Relaxed structures from a DFT study of the reaction O-Sb(OEt)2* + Se(SiMe3)2 → O-Sb(OEt)(Se(SiMe3))* + SiMe3(OEt) (ligand swap with a co-reactant; following O-H* + Sb(OEt)3 → O-Sb(OEt)2* + EtOH; the grafted Sb is bonded to one O of the surface) on α-cristobalite SiO2(101) with 4.9 single silanols per nm²

They can include metastable forms and reference structures, such as a clean host or a free molecule. Learned potentials proposed many of the starting structures, and made any amorphous part.

A slab (C10H43O66SbSeSi34), relaxed in r2SCAN+rVV10 with the first 40 atoms held:
155
Lattice="12.8567 0 0 -2.0524 12.6918 0 0 0 30" pbc="T T F"
H 7.08 2.814 6
H 3.353 5.987 6
H -0.375 9.16 6
H 8.755 12.333 6
H 1.73 0.184 6.474
H 10.859 3.357 6.474
H 7.132 6.53 6.474
H 3.405 9.703 6.474
O 5.86 1.102 7.332
O 2.133 4.275 7.332
O 11.262 7.448 7.332
O 7.535 10.621 7.332
Si 6.589 2.542 7.355
Si 2.862 5.715 7.355
Si -0.866 8.888 7.355
Si 8.264 12.061 7.355
Si 2.254 0.295 7.843
O 9.267 0.518 7.774
Si 11.383 3.467 7.843
O 5.539 3.691 7.774
Si 7.656 6.64 7.843
O 1.812 6.864 7.774
Si 3.929 9.813 7.843
O 10.941 10.037 7.774
O 0 2.816 7.898
O 9.129 5.989 7.898
O 5.402 9.162 7.898
O 1.675 12.335 7.898
Si 5.232 0.017 8.345
O 2.383 1.84 8.29
Si 1.505 3.19 8.345
O 11.512 5.013 8.29
Si 10.634 6.363 8.345
O 7.785 8.186 8.29
Si 6.907 9.536 8.345
O 4.058 11.358 8.29
O 7.806 2.577 8.414
O 4.078 5.75 8.414
O 0.351 8.923 8.414
O 9.481 12.096 8.414
Si 9.108 1.721 8.853
O 10.408 2.678 8.864
Si 5.378 4.893 8.854
O 6.681 5.848 8.863
Si 1.651 8.067 8.851
O 2.954 9.02 8.864
Si 10.777 11.238 8.853
O -0.774 12.189 8.865
O 5.218 0.627 9.843
O 1.531 3.843 9.812
O 10.66 7.001 9.824
O 6.946 10.17 9.825
O 10.542 10.674 10.349
O 8.941 1.159 10.361
O 5.193 4.33 10.358
O 1.456 7.503 10.352
O 0.126 2.118 11.214
Si 0.858 3.564 11.244
O 9.174 5.337 11.218
O 5.454 8.524 11.229
Si 4.585 0.404 11.315
Si 9.975 6.745 11.254
Si 6.264 9.928 11.259
O 1.748 11.678 11.338
O -0.212 4.735 11.562
O 8.96 7.954 11.588
O 5.265 11.15 11.582
O 3.591 1.627 11.67
Si 9.416 1.375 11.896
Si 5.652 4.545 11.897
Si 1.911 7.685 11.894
Si 11.045 10.843 11.879
O -0.348 10.198 12.043
O 3.394 7.093 12.133
O 10.891 0.784 12.163
O 7.12 3.93 12.162
O 9.507 2.941 12.283
O 5.78 6.114 12.272
O 2.006 9.232 12.343
O -1.675 12.399 12.297
O 5.785 0.426 12.403
Si 12.452 1.116 12.382
O 2.011 3.632 12.366
Si 8.667 4.314 12.376
O 11.127 6.737 12.391
Si 4.936 7.486 12.366
O 7.409 9.924 12.404
Si 1.167 10.618 12.428
Si -0.413 5.854 12.715
Si 8.734 9.061 12.749
Si 5.056 12.263 12.742
O 8.367 0.584 12.837
Si 3.323 2.776 12.79
O 4.596 3.782 12.849
O 0.866 6.839 12.797
O 9.999 10.062 12.841
O -0.142 1.839 13.824
O 8.901 5.03 13.828
O 5.152 8.19 13.829
O 1.263 11.272 13.887
H 0.783 1.845 14.125
O -0.74 5.105 14.129
O 2.922 2.157 14.222
H -0.44 4.189 14.208
H 9.808 4.979 14.164
H 8.679 7.382 14.227
H 6.051 8.126 14.181
O 8.405 8.306 14.157
H 5.079 10.574 14.199
O 4.83 11.506 14.17
H 6.446 2.16 14.584
H 3.538 1.521 14.686
H 2.867 6.586 14.75
H 0.02 7.91 14.803
H -0.461 12.522 15.136
H 3.123 4.908 15.246
H 11.155 8.113 15.169
H 1.508 5.618 15.323
H -0.595 9.478 15.339
O 4.531 0.516 15.447
H 5.277 3.113 15.504
C 2.569 5.825 15.473
C -0.689 8.398 15.473
C 6.071 2.369 15.588
Sb 2.174 11.237 15.627
C 5.567 1.106 16.248
H 6.885 2.799 16.175
C -0.56 12.276 16.2
H -1.484 11.696 16.31
H 6.391 0.392 16.363
H 4.973 7.676 16.637
O 0.512 11.427 16.622
H 0.564 1.441 16.757
H 2.329 1.444 16.903
H -0.358 5.466 16.86
C 1.431 0.84 17.043
H 5.389 6.012 17.066
H 5.17 1.326 17.247
Si 2.953 6.373 17.211
C 4.753 6.862 17.33
Si -0.38 7.929 17.254
H 10.915 6.042 17.37
C -0.866 6.147 17.544
Se 1.831 8.296 17.803
H 1.341 0.587 18.101
H 10.466 9.061 18.125
H 3.221 4.131 18.183
H 5.021 7.186 18.337
H -0.95 10.077 18.309
H 1.548 4.666 18.355
C 2.587 4.993 18.414
C -1.33 9.057 18.393
H -0.658 5.837 18.569
H 2.789 5.298 19.442
H -1.24 8.741 19.434

A slab (C10H43O66SbSeSi34), relaxed in r2SCAN+rVV10 with the first 40 atoms held:
155
Lattice="12.8567 0 0 -2.0524 12.6918 0 0 0 30" pbc="T T F"
H 7.08 2.814 6
H 3.353 5.987 6
H -0.375 9.16 6
H 8.755 12.333 6
H 1.73 0.184 6.474
H 10.859 3.357 6.474
H 7.132 6.53 6.474
H 3.405 9.703 6.474
O 5.86 1.102 7.332
O 2.133 4.275 7.332
O 11.262 7.448 7.332
O 7.535 10.621 7.332
Si 6.589 2.542 7.355
Si 2.862 5.715 7.355
Si -0.866 8.888 7.355
Si 8.264 12.061 7.355
Si 2.254 0.295 7.843
O 9.267 0.518 7.774
Si 11.383 3.467 7.843
O 5.539 3.691 7.774
Si 7.656 6.64 7.843
O 1.812 6.864 7.774
Si 3.929 9.813 7.843
O 10.941 10.037 7.774
O 0 2.816 7.898
O 9.129 5.989 7.898
O 5.402 9.162 7.898
O 1.675 12.335 7.898
Si 5.232 0.017 8.345
O 2.383 1.84 8.29
Si 1.505 3.19 8.345
O 11.512 5.013 8.29
Si 10.634 6.363 8.345
O 7.785 8.186 8.29
Si 6.907 9.536 8.345
O 4.058 11.358 8.29
O 7.806 2.577 8.414
O 4.078 5.75 8.414
O 0.351 8.923 8.414
O 9.481 12.096 8.414
Si 9.108 1.72 8.855
O 10.408 2.677 8.864
Si 5.378 4.893 8.854
O 6.681 5.847 8.863
Si 1.651 8.067 8.851
O 2.954 9.021 8.864
Si 10.776 11.238 8.853
O -0.773 12.188 8.865
O 5.217 0.628 9.843
O 1.538 3.837 9.814
O 10.662 6.992 9.829
O 6.947 10.176 9.822
O 10.539 10.676 10.349
O 8.936 1.159 10.363
O 5.187 4.334 10.358
O 1.457 7.502 10.35
O 0.129 2.103 11.205
Si 0.863 3.549 11.242
O 9.186 5.313 11.223
O 5.476 8.499 11.203
Si 4.586 0.392 11.315
Si 9.984 6.724 11.262
Si 6.268 9.913 11.254
O 1.753 11.664 11.321
O -0.208 4.719 11.555
O 8.968 7.931 11.601
O 5.254 11.121 11.589
O 3.586 1.607 11.683
Si 9.408 1.357 11.902
Si 5.651 4.538 11.897
Si 1.919 7.68 11.89
Si 11.045 10.838 11.879
O -0.347 10.193 12.034
O 7.119 3.917 12.147
O 3.405 7.095 12.12
O 10.889 0.772 12.157
O 9.496 2.919 12.308
O 5.782 6.103 12.287
O 2.007 9.225 12.345
O -1.678 12.392 12.307
O 5.786 0.41 12.403
Si 12.448 1.109 12.377
O 2.012 3.614 12.368
Si 8.664 4.298 12.38
O 11.134 6.708 12.401
Si 4.947 7.482 12.357
O 7.416 9.912 12.394
Si 1.169 10.611 12.416
Si -0.398 5.834 12.715
Si 5.048 12.234 12.75
O 8.366 0.547 12.838
Si 3.325 2.764 12.796
O 4.6 3.765 12.844
O 0.875 6.828 12.788
Si 8.737 9.048 12.75
O 10.002 10.05 12.84
O -0.153 1.849 13.812
O 8.877 5.022 13.831
O 5.175 8.223 13.8
O 1.268 11.282 13.866
H 0.767 1.847 14.126
O -0.677 5.076 14.133
O 2.927 2.161 14.236
H -0.406 4.149 14.18
H 9.769 4.955 14.199
H 8.671 7.381 14.241
H 6.073 8.16 14.154
O 8.402 8.305 14.164
H 5.03 10.536 14.192
O 4.805 11.475 14.174
H 6.387 2.111 14.593
H 3.526 1.523 14.707
H 2.087 5.96 14.694
H -0.087 7.833 14.801
H -0.581 12.479 14.923
H 11.056 8.226 15.019
H 3.574 5.079 15.051
H 3.54 6.846 15.166
C 2.961 5.938 15.345
C -0.798 8.365 15.434
H -0.566 9.431 15.385
O 4.488 0.473 15.517
C 6.059 2.298 15.617
H 5.264 3.045 15.588
Sb 2.032 11.222 15.668
C -0.639 12.445 16.016
H 12.16 0.098 16.059
H 10.553 11.076 16.054
H 6.899 2.715 16.177
H 6.399 0.295 16.316
C 5.581 1.023 16.274
H 1.674 0.747 16.399
C 10.821 12.058 16.446
O 0.304 11.488 16.523
H 11.568 5.43 16.554
H 0.575 4.244 16.702
H 2.058 3.385 17.117
Si 2.479 5.789 17.136
Si -0.707 7.762 17.2
H 5.246 1.221 17.299
H 10.201 6.291 17.268
C 1.439 4.254 17.367
C 11.279 6.114 17.351
H 10.74 12.032 17.533
H 4.611 4.798 17.877
Se 1.483 7.716 17.912
H 4.645 6.552 18.083
H 10.33 9.18 18.074
C 4.019 5.664 18.189
H 11.466 5.635 18.313
H -0.952 9.937 18.342
H 1.084 4.139 18.393
C 11.367 8.988 18.366
H 3.776 5.547 19.246
H 11.371 8.611 19.39

A slab (C10H43O66SbSeSi34), relaxed in r2SCAN+rVV10 with the first 40 atoms held:
155
Lattice="12.8567 0 0 -2.0524 12.6918 0 0 0 30" pbc="T T F"
H 7.08 2.814 6
H 3.353 5.987 6
H -0.375 9.16 6
H 8.755 12.333 6
H 1.73 0.184 6.474
H 10.859 3.357 6.474
H 7.132 6.53 6.474
H 3.405 9.703 6.474
O 5.86 1.102 7.332
O 2.133 4.275 7.332
O 11.262 7.448 7.332
O 7.535 10.621 7.332
Si 6.589 2.542 7.355
Si 2.862 5.715 7.355
Si -0.866 8.888 7.355
Si 8.264 12.061 7.355
Si 2.254 0.295 7.843
O 9.267 0.518 7.774
Si 11.383 3.467 7.843
O 5.539 3.691 7.774
Si 7.656 6.64 7.843
O 1.812 6.864 7.774
Si 3.929 9.813 7.843
O 10.941 10.037 7.774
O 0 2.816 7.898
O 9.129 5.989 7.898
O 5.402 9.162 7.898
O 1.675 12.335 7.898
Si 5.232 0.017 8.345
O 2.383 1.84 8.29
Si 1.505 3.19 8.345
O 11.512 5.013 8.29
Si 10.634 6.363 8.345
O 7.785 8.186 8.29
Si 6.907 9.536 8.345
O 4.058 11.358 8.29
O 7.806 2.577 8.414
O 4.078 5.75 8.414
O 0.351 8.923 8.414
O 9.481 12.096 8.414
Si 9.109 1.721 8.85
Si 1.647 8.067 8.846
Si 10.779 11.238 8.85
O 10.407 2.678 8.864
Si 5.377 4.893 8.857
O 6.68 5.847 8.864
O 2.955 9.015 8.866
O -0.773 12.19 8.864
O 5.236 0.619 9.849
O 1.548 3.855 9.805
O 10.641 6.997 9.83
O 6.953 10.147 9.837
O 1.402 7.499 10.335
O 10.564 10.67 10.344
O 8.953 1.138 10.351
O 5.187 4.334 10.362
O 0.171 2.092 11.173
Si 0.89 3.543 11.235
Si 4.622 0.345 11.321
O 9.199 5.331 11.258
Si 10 6.739 11.285
O 5.504 8.486 11.275
Si 6.315 9.888 11.291
O 1.825 11.598 11.307
O -0.195 4.688 11.576
O 5.302 11.103 11.625
O 3.605 1.538 11.709
O 8.998 7.946 11.662
Si 9.468 1.358 11.871
Si 5.669 4.503 11.901
Si 1.93 7.62 11.855
Si -1.748 10.841 11.858
O 3.412 6.995 11.96
O -0.292 10.168 12.002
O 10.943 0.756 12.12
O 7.142 3.878 12.11
Si 12.503 1.098 12.346
O 9.548 2.92 12.255
O 2.054 3.591 12.345
O 5.782 6.06 12.335
O -1.594 12.398 12.269
O 5.817 0.355 12.42
Si 8.679 4.277 12.38
O 11.181 6.714 12.388
Si 4.919 7.421 12.354
O 2.058 9.157 12.351
O 7.463 9.899 12.428
Si 1.227 10.552 12.401
Si -0.38 5.813 12.727
O 8.437 0.556 12.831
Si 3.345 2.721 12.796
O 4.635 3.7 12.848
O 0.92 6.773 12.791
Si 8.816 9.082 12.808
O 10.067 10.1 12.844
Si 5.119 12.247 12.753
O -0.112 1.829 13.787
O 1.331 11.231 13.848
O 8.831 4.923 13.863
O 5.046 8.047 13.852
H 4.771 8.961 13.979
H 0.81 1.845 14.098
O -0.694 5.071 14.144
O 2.912 2.139 14.236
H -0.459 4.135 14.195
H 9.731 5.052 14.187
O 4.937 11.527 14.217
O 8.709 8.448 14.293
H 8.099 7.715 14.418
H 3.496 1.493 14.718
H 6.442 2.021 14.679
H 5.742 11.446 14.736
H 2.897 6.62 14.758
H 0.167 7.75 14.842
H -0.56 12.374 14.883
H 11.277 7.875 15.128
H 3.266 4.948 15.191
H 1.611 5.551 15.322
H -0.541 9.281 15.371
O 4.449 0.461 15.53
H 5.268 3.031 15.527
C 2.66 5.82 15.46
C -0.595 8.196 15.481
C 6.039 2.271 15.662
Sb 2.063 11.188 15.666
H 10.592 10.887 15.936
C -0.647 12.314 15.972
H 10.089 12.585 15.958
C 5.476 1.044 16.344
H 6.841 2.702 16.265
H 1.621 0.616 16.382
C 10.815 11.871 16.353
H 6.275 0.31 16.512
O 0.312 11.379 16.491
H 5.05 7.674 16.59
H -0.163 5.255 16.884
H 5.497 6.041 17.083
Si 3.056 6.338 17.204
H 5.057 1.306 17.323
H 11.06 5.757 17.304
C 4.838 6.884 17.313
Si -0.328 7.717 17.263
H 10.703 11.823 17.437
C -0.738 5.915 17.535
Se 1.852 8.189 17.864
H 3.408 4.077 18.107
H 10.455 8.75 18.109
H 5.09 7.248 18.311
H -1.015 9.825 18.331
H 1.729 4.568 18.35
C 2.761 4.917 18.382
C -1.348 8.788 18.398
H -0.57 5.621 18.572
H 2.991 5.201 19.41
H -1.262 8.462 19.436

A slab (C4H25O66SbSi32), relaxed in r2SCAN+rVV10 with the first 40 atoms held:
128
Lattice="12.8567 0 0 -2.0524 12.6918 0 0 0 30" pbc="T T F"
H 7.08 2.814 6
H 3.353 5.987 6
H -0.375 9.16 6
H 8.755 12.333 6
H 1.73 0.184 6.474
H 10.859 3.357 6.474
H 7.132 6.53 6.474
H 3.405 9.703 6.474
O 5.86 1.102 7.332
O 2.133 4.275 7.332
O 11.262 7.448 7.332
O 7.535 10.621 7.332
Si 6.589 2.542 7.355
Si 2.862 5.715 7.355
Si -0.866 8.888 7.355
Si 8.264 12.061 7.355
Si 2.254 0.294 7.843
O 9.266 0.518 7.774
Si 11.383 3.467 7.843
O 5.539 3.691 7.774
Si 7.656 6.64 7.843
O 1.812 6.864 7.774
Si 3.929 9.813 7.843
O 10.942 10.037 7.774
O 0 2.816 7.898
O 9.129 5.989 7.898
O 5.402 9.162 7.898
O 1.675 12.335 7.898
Si 5.232 0.017 8.345
O 2.383 1.84 8.29
Si 1.505 3.19 8.345
O 11.512 5.013 8.29
Si 10.634 6.363 8.345
O 7.785 8.186 8.29
Si 6.907 9.536 8.345
O 4.058 11.358 8.29
O 7.806 2.577 8.414
O 4.078 5.75 8.414
O 0.351 8.923 8.414
O 9.48 12.096 8.414
Si 10.776 11.238 8.85
Si 9.108 1.719 8.855
O 10.407 2.677 8.864
Si 5.378 4.893 8.855
O 6.68 5.848 8.863
Si 1.65 8.065 8.854
O 2.954 9.02 8.864
O -0.774 12.189 8.866
O 5.231 0.647 9.834
O 1.522 3.84 9.816
O 10.659 7.002 9.825
O 6.944 10.174 9.823
O 10.538 10.668 10.341
O 8.939 1.15 10.359
O 5.194 4.33 10.359
O 1.46 7.499 10.357
O 0.099 2.145 11.233
O 9.196 5.333 11.233
O 5.466 8.514 11.224
Si 4.583 0.41 11.296
Si 0.857 3.579 11.255
Si 9.983 6.749 11.261
Si 6.264 9.924 11.256
O 1.742 11.686 11.268
O -0.183 4.772 11.585
O 8.96 7.952 11.594
O 5.254 11.138 11.58
O 3.586 1.626 11.663
Si 9.408 1.36 11.897
Si 5.658 4.542 11.898
Si 1.92 7.697 11.897
Si 11.048 10.849 11.866
O -0.342 10.205 12.025
O 3.4 7.102 12.144
O 10.883 0.766 12.168
O 7.129 3.932 12.156
O 9.505 2.926 12.281
O 5.779 6.11 12.276
O 2.025 9.256 12.307
O -1.672 12.407 12.272
O 5.77 0.412 12.399
Si 12.441 1.116 12.385
O 2.018 3.629 12.37
Si 8.677 4.306 12.382
O 11.138 6.764 12.395
Si 4.945 7.486 12.371
O 7.413 9.934 12.396
Si 1.178 10.634 12.371
Si -0.398 5.891 12.738
Si 8.736 9.07 12.746
Si 5.041 12.248 12.74
O 8.354 0.567 12.834
Si 3.329 2.771 12.789
O 4.607 3.769 12.847
O 0.874 6.886 12.83
O 10.007 10.065 12.831
O -0.153 1.809 13.838
O 8.91 5.006 13.84
O 5.171 8.202 13.825
O 1.303 11.326 13.811
H 0.772 1.819 14.137
O 2.926 2.149 14.22
H 9.819 4.97 14.169
O -0.743 5.159 14.153
H 6.074 8.144 14.171
O 8.396 8.339 14.163
H 5.062 10.56 14.195
O 4.797 11.488 14.166
H -0.381 4.276 14.292
H 8.728 7.442 14.285
H 6.456 2.036 14.575
H 3.53 1.521 14.694
H -0.488 12.504 14.929
H 10.837 10.618 15.449
O 4.5 0.468 15.508
H 5.331 3.021 15.517
C 6.11 2.26 15.585
Sb 2.072 11.217 15.599
H 10.038 12.177 15.706
C -0.69 12.23 15.97
H 6.946 2.676 16.15
C 10.835 11.52 16.063
H 6.393 0.271 16.349
C 5.592 1.015 16.269
O 0.346 11.371 16.468
H 1.36 0.457 16.567
H 10.62 11.239 17.095
H 5.241 1.249 17.28

A slab (C5H29O65SbSeSi33), relaxed in r2SCAN+rVV10 with the first 40 atoms held:
134
Lattice="12.8567 0 0 -2.0524 12.6918 0 0 0 30" pbc="T T F"
H 7.08 2.814 6
H 3.353 5.987 6
H -0.375 9.16 6
H 8.755 12.333 6
H 1.73 0.184 6.474
H 10.859 3.357 6.474
H 7.132 6.53 6.474
H 3.405 9.703 6.474
O 5.86 1.102 7.332
O 2.133 4.275 7.332
O 11.262 7.448 7.332
O 7.535 10.621 7.332
Si 6.589 2.542 7.355
Si 2.862 5.715 7.355
Si -0.866 8.888 7.355
Si 8.264 12.061 7.355
Si 2.254 0.295 7.843
O 9.267 0.518 7.774
Si 11.383 3.467 7.843
O 5.539 3.691 7.774
Si 7.656 6.64 7.843
O 1.812 6.864 7.774
Si 3.929 9.813 7.843
O 10.941 10.037 7.774
O 0 2.816 7.898
O 9.129 5.989 7.898
O 5.402 9.162 7.898
O 1.675 12.335 7.898
Si 5.232 0.017 8.345
O 2.383 1.84 8.29
Si 1.505 3.19 8.345
O 11.512 5.013 8.29
Si 10.634 6.363 8.345
O 7.785 8.186 8.29
Si 6.907 9.536 8.345
O 4.058 11.358 8.29
O 7.806 2.577 8.414
O 4.078 5.75 8.414
O 0.351 8.923 8.414
O 9.481 12.096 8.414
Si 10.776 11.238 8.846
Si 9.106 1.719 8.856
O 10.408 2.675 8.864
Si 5.379 4.893 8.854
O 6.682 5.848 8.864
Si 1.65 8.067 8.854
O 2.955 9.019 8.864
O -0.775 12.188 8.866
O 5.232 0.648 9.835
O 1.512 3.822 9.826
O 10.676 7.001 9.823
O 6.958 10.169 9.824
O 10.526 10.652 10.329
O 8.927 1.156 10.362
O 5.195 4.336 10.359
O 1.457 7.511 10.361
O 9.248 5.288 11.214
O 5.483 8.492 11.208
Si 4.594 0.4 11.3
O 0.115 2.129 11.282
Si 0.874 3.562 11.281
Si 10.003 6.721 11.254
Si 6.281 9.903 11.255
O 1.749 11.676 11.255
O -0.163 4.757 11.623
O 8.95 7.9 11.582
O 5.266 11.109 11.581
O 3.601 1.611 11.686
Si 11.049 10.816 11.848
Si 9.409 1.336 11.9
Si 5.673 4.538 11.894
Si 1.927 7.705 11.899
O -0.336 10.175 11.984
O 10.884 0.732 12.134
O 7.15 3.934 12.131
O 3.406 7.101 12.128
O 9.509 2.895 12.316
O 5.79 6.104 12.29
O 2.033 9.261 12.327
O -1.676 12.366 12.273
O 5.785 0.381 12.397
Si 12.438 1.076 12.402
O 2.049 3.622 12.38
Si 8.699 4.287 12.372
O 11.151 6.757 12.394
Si 4.951 7.479 12.361
O 7.428 9.893 12.398
Si 1.172 10.633 12.357
Si 8.747 9.018 12.735
Si 5.05 12.212 12.748
O 8.362 0.534 12.838
Si 3.356 2.764 12.81
O 4.638 3.758 12.849
Si -0.383 5.895 12.754
O 0.888 6.892 12.838
O 10.023 10.008 12.813
O 8.921 5.025 13.817
O 5.164 8.212 13.811
O 1.238 11.355 13.787
O -0.201 1.719 13.879
H 9.824 4.974 14.161
O -0.739 5.199 14.186
H 8.664 7.325 14.186
H 6.059 8.151 14.169
O 8.441 8.265 14.152
H 4.991 10.487 14.153
O 4.822 11.439 14.165
H 0.669 1.584 14.285
O 2.986 2.171 14.256
H -0.309 4.362 14.39
H -0.737 9.376 14.454
H 6.644 1.992 14.597
H 3.608 1.558 14.717
H 9.716 11.514 15.016
O 4.633 0.472 15.449
H 11.214 8.205 15.402
C -0.919 9.024 15.469
C 6.293 2.19 15.611
H 5.534 2.972 15.562
Sb 1.914 11.312 15.617
H 0.007 8.6 15.868
H 8.882 10.221 15.889
C 9.613 11.027 15.986
C 5.736 0.936 16.245
H 7.134 2.562 16.199
H 6.505 0.158 16.292
Si -1.616 10.348 16.588
H 9.224 11.764 16.692
Se -0.222 12.196 16.681
H 5.384 1.142 17.263
H 10.318 8.851 18.317
C 11.051 9.664 18.314
H -0.862 9.27 18.695
H 10.704 10.433 19.007

A slab (C5H29O65SbSeSi33), relaxed in r2SCAN+rVV10 with the first 40 atoms held:
134
Lattice="12.8567 0 0 -2.0524 12.6918 0 0 0 30" pbc="T T F"
H 7.08 2.814 6
H 3.353 5.987 6
H -0.375 9.16 6
H 8.755 12.333 6
H 1.73 0.184 6.474
H 10.859 3.357 6.474
H 7.132 6.53 6.474
H 3.405 9.703 6.474
O 5.86 1.102 7.332
O 2.133 4.275 7.332
O 11.262 7.448 7.332
O 7.535 10.621 7.332
Si 6.589 2.542 7.355
Si 2.862 5.715 7.355
Si -0.866 8.888 7.355
Si 8.264 12.061 7.355
Si 2.254 0.295 7.843
O 9.267 0.518 7.774
Si 11.383 3.467 7.843
O 5.539 3.691 7.774
Si 7.656 6.64 7.843
O 1.812 6.864 7.774
Si 3.929 9.813 7.843
O 10.941 10.037 7.774
O 0 2.816 7.898
O 9.129 5.989 7.898
O 5.402 9.162 7.898
O 1.675 12.335 7.898
Si 5.232 0.017 8.345
O 2.383 1.84 8.29
Si 1.505 3.19 8.345
O 11.512 5.013 8.29
Si 10.634 6.363 8.345
O 7.785 8.186 8.29
Si 6.907 9.536 8.345
O 4.058 11.358 8.29
O 7.806 2.577 8.414
O 4.078 5.75 8.414
O 0.351 8.923 8.414
O 9.481 12.096 8.414
Si 10.775 11.238 8.848
Si 9.107 1.72 8.855
O 10.408 2.677 8.864
Si 5.378 4.893 8.854
O 6.682 5.847 8.864
Si 1.65 8.066 8.854
O 2.954 9.019 8.864
O -0.774 12.188 8.866
O 5.232 0.646 9.835
O 1.517 3.828 9.822
O 10.676 6.999 9.824
O 6.958 10.169 9.824
O 10.524 10.658 10.333
O 8.93 1.16 10.362
O 5.192 4.339 10.361
O 1.456 7.509 10.36
O 9.232 5.301 11.216
O 5.481 8.494 11.209
Si 4.591 0.397 11.299
O 0.111 2.129 11.258
Si 0.869 3.562 11.271
Si 10.001 6.727 11.255
Si 6.278 9.904 11.254
O 1.745 11.674 11.256
O -0.172 4.754 11.612
O 8.96 7.918 11.578
O 5.264 11.112 11.578
O 3.6 1.611 11.682
Si 9.407 1.347 11.901
Si 5.664 4.54 11.898
Si 1.921 7.701 11.9
Si 11.043 10.828 11.854
O -0.344 10.183 11.993
O 10.883 0.75 12.146
O 7.14 3.935 12.137
O 3.402 7.103 12.133
O 9.502 2.907 12.315
O 5.782 6.106 12.296
O 2.022 9.256 12.33
O -1.679 12.379 12.273
O 5.78 0.38 12.397
Si 12.44 1.091 12.395
O 2.038 3.617 12.378
Si 8.688 4.296 12.373
O 11.148 6.753 12.397
Si 4.946 7.483 12.363
O 7.424 9.898 12.399
Si 1.167 10.633 12.361
Si 8.746 9.028 12.737
Si 5.05 12.217 12.744
O 8.359 0.543 12.836
Si 3.346 2.76 12.806
Si -0.387 5.886 12.75
O 0.884 6.881 12.835
O 10.016 10.027 12.826
O 4.626 3.759 12.852
O 8.91 5.032 13.82
O 5.158 8.22 13.811
O 1.247 11.35 13.793
O -0.179 1.759 13.86
O 8.437 8.264 14.146
H 4.992 10.491 14.148
H 0.707 1.658 14.238
O 2.968 2.156 14.247
H 9.812 4.977 14.167
O -0.734 5.176 14.177
H 8.663 7.324 14.176
H 6.054 8.163 14.169
O 4.83 11.444 14.163
H -0.347 4.308 14.34
H -0.778 9.271 14.392
H 6.612 1.999 14.568
H 3.587 1.54 14.709
H 11.533 7.939 15.407
C -0.711 8.847 15.394
H 9.692 11.074 15.41
O 4.619 0.468 15.454
H 5.5 2.983 15.526
C 6.266 2.208 15.581
H 0.321 8.528 15.57
Sb 1.99 11.275 15.598
C 5.723 0.957 16.235
H 7.107 2.595 16.158
H 6.501 0.189 16.29
H 9.093 9.678 16.311
C 9.755 10.545 16.363
Si -1.35 10.014 16.706
Se -0.161 12.001 16.742
H 9.392 11.214 17.146
H 5.375 1.174 17.252
H 11.034 8.284 18.398
C -1.219 9.196 18.379
H -0.187 8.922 18.608
H -1.574 9.855 19.173
